Computed values

formula; space group; method; volume per atom [A^3/atom]
InGaTe3; Cmc21; r2SCAN+rVV10; 32.2